Simulation summary

* 2H-strontium nickelate, pressure: 3 GPa: PBEsol hole mass (harmonic mean over directions) 3.188 m_e, median energy of the optical transitions 2.991 eV
* anti-La2O3-type magnesium nitride, (11-20) plane strained biaxially by -1.5%: optB88-vdW hole mass (harmonic mean over directions) 0.411 m_e
* pyrite-type GeN₂, +1% biaxial strain in (001), no Poisson relaxation: r2SCAN hole mass (harmonic mean over directions) 0.523 m_e, energy relative to the unstrained cell 3.117 meV/atom, mean in-plane stress, positive in tension 6.403 GPa
* rhombohedral SnIn₂PbO₆ (R-3): LDA (remark: doubtful) hole mass (harmonic mean over directions) 1.609 m_e
* monoclinic C₆H₁₈Si₂S (C2/c): SG4 (remark: doubtful) hole mass (harmonic mean over directions) 7.321 m_e
* tetragonal SnAl₂Te (I-42d): WC hole mass (harmonic mean over directions) 0.174 m_e
* C5H9I4Hg2NO2 (P1): HSE06+D3 (remark: doubtful) hole mass (harmonic mean over directions) 1.703 m_e
* monoclinic Sn₂HfS₆ (C2/m): GLLB-SC hole mass (harmonic mean over directions) 0.822 m_e
* tetragonal Pb₅Ge₃O₈ (I4mm): TM hole mass (harmonic mean over directions) 1.445 m_e, median energy of the optical transitions 4.629 eV
* InS (P63/mmc), at 2 GPa: r2SCAN+D3(BJ) hole mass (harmonic mean over directions) 0.322 m_e
* triclinic C₈H₉BrN₂O₃ (P-1): rVV10 (remark: doubtful) hole mass (harmonic mean over directions) 5.902 m_e
* rhombohedral CdPb₄S₂Se₃ (R-3m), in the Pb₄MgS₂Se₃ lattice: r2SCAN hole mass (harmonic mean over directions) 0.221 m_e, shear modulus (Hill average) 26.03 GPa, Young's modulus (Hill average) 68.42 GPa, elastic constant C11 92.41 GPa, elastic constant C12 44.43 GPa
* orthorhombic copper(I) dicyanamide (CuC₂N₃) (Pnma), pressure: 12 GPa: PBEsol (remark: doubtful) hole mass (harmonic mean over directions) 1.704 m_e
* ScAlCl6, sheet, +3% biaxial strain in its plane: SCAN (remark: doubtful) hole mass (harmonic mean over directions) 2.486 m_e
* tetragonal MoRb₂OCl₅ (I4mm), +2% biaxial strain in (110), no Poisson relaxation: LDA (remark: doubtful) hole mass (harmonic mean over directions) 2.282 m_e
* monoclinic NbAlLu₂O₇ (Cm), (001) plane strained biaxially by -0.8%: LAK (remark: doubtful) hole mass (harmonic mean over directions) 3.262 m_e
* rhombohedral Sn₃TiS₇Se (R3m), +2% [0001] uniaxial strain: r2SCAN (remark: doubtful) hole mass (harmonic mean over directions) 1.270 m_e
* zinc metagermanate ilmenite, applied [1-100]–[0001] shear of +1.5%: HSE06 (remark: doubtful) hole mass (harmonic mean over directions) 2.180 m_e
* monoclinic germanium tetrabromide (GeBr₄) (C2/c), pressure: 8 GPa: r2SCAN+D3(BJ) (remark: doubtful) hole mass (harmonic mean over directions) 0.621 m_e
* Ag2HfS2Se (C2/m), +2% uniaxial strain along [010]: r2SCAN hole mass (harmonic mean over directions) 0.728 m_e, energy relative to the unstrained cell 1.765 meV/atom, uniaxial stress, positive in tension 1.266 GPa
* monoclinic C₁₀Br₈N₂ (P2₁/c): LDA (remark: doubtful) hole mass (harmonic mean over directions) 3.533 m_e
* orthorhombic YBO₂Se (Cmc2₁), -1.2% [010] uniaxial strain: HSE06 (remark: doubtful) hole mass (harmonic mean over directions) 0.705 m_e
* LaAuSnS3 (Cmcm): PBEsol hole mass (harmonic mean over directions) 0.541 m_e
* orthorhombic BiCd₂PS₆ (Cmc2₁): LDA (remark: doubtful) hole mass (harmonic mean over directions) 0.938 m_e